Simulation summary

Within PET-OMAD-S (machine-learned potential), D022 NbAl3 in I4/mmm is found to have an elastic constant C44 of 83.85 GPa, a Poisson's ratio (Hill average) of 0.202, a longitudinal speed of sound in a polycrystal of 7.037 km/s, a transverse speed of sound in a polycrystal of 4.303 km/s and an elastic Debye temperature of 565.4 K.